Simulation summary

[GGA-PBEsol] LiSe2TlZn (C2/m), (010) surface, thickness t = 8.3 Å: ionization potential (IP) = 5.0 eV